Simulation summary

compound & case & functional & remark & result \\
\hline
β-Si3N4(0001) with 6.0 OH and 6.0 NH per nm² & etch step (*N)2(*NH)SiF + HCl(g) → (*N)(*NH)SiClF + *NH (HCl breaking the Si-N back bond (to *N)), 1.50 nm² cell & RPBE//r2SCAN+rVV10 & r2SCAN+rVV10 missed its lab check on barriers; the surface is metastable, as it has a lower form & activation barrier (from the adsorbed state) 1.93 eV; transition-state energy (relative to the separated reactants) 1.96 eV; reverse barrier (from an intermediate) 0.23 eV; overall barrier (largest rise from any state to a later one) 1.96 eV \\
Si(110), with one H on each top Si atom & etch step (*Si)(*SiH)SiF2 + HF(g) + HF(g) → (*SiH)SiF3 + *SiH + HF(g) (HF breaking the Si-Si back bond, with a second HF as the proton's relay; once the site has reacted with 1 HF), 1.25 nm² cell & rev-vdW-DF2//r2SCAN+rVV10 & r2SCAN+rVV10 missed its lab check on barriers; a higher saddle may lie on the way & activation barrier (from the adsorbed state) 1.36 eV; transition-state energy (relative to the separated reactants) 0.67 eV; reverse barrier (from an intermediate) 2.71 eV \\
Br-covered Nb(110) (3.3 Br atoms per nm² on the terrace) & etch step *NbBr2 + *Br → NbBr3(g) (the Nb is an adatom, and takes Br from the terrace), 1.23 nm² cell & rev-vdW-DF2//r2SCAN+rVV10 & not checked against measurements & activation barrier 0.40 eV; reverse barrier (from the adsorbed products) 0.24 eV \\
α-cristobalite SiO2(101) with 4.9 single Si-OH groups per nm² & reaction O-SiMe3* + SiH2Cl2 → O-SiH2Cl* + SiMe3Cl (inhibitor's displacement; following O-H* + SiMe3(NMe2) → O-SiMe3* + HNMe2; the grafted Si is bonded to one O of the surface), 1.63 nm² cell & r2SCAN+rVV10 & not checked against measurements & activation barrier (from the adsorbed state) 2.19 eV; transition-state energy (relative to the separated reactants) 1.76 eV; overall barrier (largest rise from any state to a later one, desorption included) 2.19 eV \\
amorphous Ta2O5 surface with an OH density of 4.7 nm⁻² & reaction C6H6N* + H2 → aniline + H* at a full inhibitor layer of aniline (bound by aniline + OH* → C6H6N* + H2O; 3.9 per nm²), 1.27 nm² cell & HSE06-D3(BJ)//r2SCAN+rVV10 & r2SCAN+rVV10 missed its lab check on layers' densities and losses; one patch of a glass that a learned potential made; the slab has a lower form & activation barrier (from the adsorbed state) 1.30 eV; transition-state energy (relative to the separated reactants) 1.22 eV; reaction energy (from the separated reactants to the adsorbed products) 0.70 eV; reaction energy (from the separated reactants to the separated products) 1.57 eV; desorption energy of the gaseous product 0.87 eV \\
clean Si(001)-2×1, with its top layer of Ge & reaction N (adatom) + Ge (top layer) → N (top layer) + Ge (adatom) (an adatom's exchange into the top layer), 2.36 nm² cell & RPBE//r2SCAN+rVV10 & not checked against measurements & activation barrier 0.31 eV; reverse barrier 1.13 eV; overall barrier (largest rise from any state to a later one) 0.38 eV \\
otherwise hydrogen-terminated silicon (001)-(2×1) with one carbon atom in the nearest equivalent top site not bonded to the reaction site & reaction SiH2Cl2(g) → SiH2Cl* + Cl* (dissociative adsorption) at the two atoms of one dimer (bare Si and bare Si), 2.36 nm² cell & HSE06-D3(BJ)//r2SCAN+rVV10 & r2SCAN+rVV10 missed its lab check on barriers & activation barrier (from the adsorbed state) 0.13 eV; transition-state energy (relative to the separated reactants) -0.47 eV; reverse barrier 2.09 eV; overall barrier (largest rise from any state to a later one) 0.13 eV \\
hydroxylated monoclinic ZrO2(-111) surface with a bridging OH density of 4.5 nm⁻² & reaction O-Zr(C5H5)(NMe2)2* → O-Zr(C5H5)(NMeCH2)* + HNMe2 (hydrogen transfer between ligands; following O-H* + ZrCp(NMe2)3 → O-Zr(C5H5)(NMe2)2* + HNMe2; the grafted Zr is bonded to two O of the surface), 1.33 nm² cell & rev-vdW-DF2//r2SCAN+rVV10 & not checked against measurements & activation barrier 1.94 eV; reverse barrier (from the adsorbed products) 0.27 eV; overall barrier (largest rise from any state to a later one, desorption included) 2.23 eV \\
clean Ge(001)-(2×1) apart from the reaction site & reaction GeH2* → Ge* + H2(g) (elimination from an adsorbed fragment; the group's H leaves with one of its own H atoms) bridging the two atoms of one dimer (Ge and Ge), 2.56 nm² cell & RPBE//r2SCAN+rVV10 & not checked against measurements; the surface rearranged as it relaxed & activation barrier 0.95 eV; reverse barrier (from the adsorbed products) 0.74 eV \\
amorphous WO3 with 4.1 OH per nm² (a model of tungsten's native oxide) & reaction Hf(MeCp)2Me(OMe) → Hf(MeCp)2(OMe)* + Me* (Hf(MeCp)2Me(OMe) = methoxo(methyl)bis(methylcyclopentadienyl)hafnium), 1.46 nm² cell & rev-vdW-DF2//r2SCAN+rVV10 & r2SCAN+rVV10 missed its lab check on barriers; a lower path may exist; one patch of a glass that a learned potential made & activation barrier (from the adsorbed state) 1.28 eV; transition-state energy (relative to the separated reactants) 0.11 eV \\
Si(001)-(2×1):H surface, apart from the reacting sites & reaction B2H6(g) → BH3* + BH3(g) (dissociative adsorption; one BH3 stays on the Si atom) at the two atoms of one dimer (bare Si and bare Sb), 2.36 nm² cell & r2SCAN+rVV10 & this method missed its lab check on barriers; no saddle was found; other bonds change too; the surface rearranged as it relaxed & activation barrier (from the start of the path) 1.37 eV; overall barrier (largest rise from any state to a later one, desorption included) 1.37 eV \\
amorphous Al2O3 with 7.2 OH per nm² & reaction C3H9Si* + H2 → C3H10Si + H* at a full inhibitor layer of chlorotrimethylsilane (bound by SiMe3Cl + H* → SiC3H9* + HCl; 2.7 per nm²), 1.11 nm² cell & optB88-vdW//r2SCAN+rVV10 & r2SCAN+rVV10 missed its lab check on layers' densities and losses; one patch of a glass that a learned potential made; the slab has a lower form & activation barrier (from the adsorbed state) 2.37 eV; transition-state energy (relative to the separated reactants) 2.26 eV; reaction energy (from the separated reactants to the adsorbed products) 1.04 eV; reaction energy (from the separated reactants to the separated products) 1.53 eV; desorption energy of the gaseous product 0.49 eV \\